Rb₂TeS₂ in C2/c was studied in r²SCAN+rVV10, where its volume equals 31.8 Å³ per atom.